Task: estimate the LDA result for Ti4Ni2O [Fd-3m].
Answer: N(E) within ~0.4 eV of EF 1.107 states/eV per atom and max. atomic spin moment ms 0.000 μB

Task: estimate the PBEsol result for La5GaSe4 (lanthanum gallium selenide) [I4/m, No. 87].
Answer: formation energy -1.73 eV per atom

Q: What does vdW-DF3-opt2 give for HfSSe [Cm, No. 8]?
A: The volume per atom is 23.5 A^3/atom.

Task: estimate the r²SCAN+SOC result for a neutral indium vacancy (next to 1 N) in In4NP3 [Pmm2, No. 25] (pure-element reservoirs, 32-atom supercell).
Answer: E_form 4.71 eV

Task: estimate the MACE-MPA-0+D3(BJ) (machine-learned potential) result for a neutral K vacancy (site 2 of 2) in K3Nb2BiO9 [P-3m1] (30-atom cell, from the pure elements).
Answer: E_form 4.68 eV

Q: What does r²SCAN+D3(BJ) give for a neutral copper vacancy in Sc-Pd-Cu-Ga compound Sc4PdCu2Ga [R-3m, No. 166] (32-atom supercell)?
A: The N(E) within ~0.4 eV of EF is 0.674 states/eV per atom.

Task: estimate the HSE06 result for Si substituting for Ga (site 3 of 4) in In3Ga4PAs6 [Cm] (1 in 12).
Answer: calculated largest energy gap near the Fermi level 0.247 eV and calculated HOMO-LUMO gap 0.000 eV

Q: What does rev-vdW-DF2 give for Sb2SeTe2 [P2/m, No. 10]?
A: The mean interatomic distance between selenium and its 3 nearest neighbouring atoms is 2.840 Å.